First-principles data

According to GGA-PBEsol, Ni2SnO4 [Fd-3m] (remark: not the ground state; without LO-TO splitting) has a highest Γ-point phonon frequency of 591 cm^-1.